Simulation summary

At the r2SCAN+rVV10 level, the reaction Hf(acac)3* + Hacac(g) → Hf(acac)4* + H* (on O) at a top Hf atom (originally bonded to 6 O) on bare monoclinic HfO2(-111) (1.31 nm² cell) (remark: not checked against measurements; a state may be metastable; crowded by its periodic images) shows a reaction energy of the ligand's uptake of -1.18 eV.